According to a collision-limit estimate on CCSD(T)//PBE0-D3(BJ), the gas-phase reaction CdMe2 → CdMe + Me (remark: not checked against measurements) has a log10 of an upper bound on the high-pressure rate constant in s⁻¹ (200 °C) of -11.0, a log10 of an upper bound on the high-pressure rate constant in s⁻¹ (300 °C) of -5.9 and a log10 of an upper bound on the high-pressure rate constant in s⁻¹ (400 °C) of -2.3.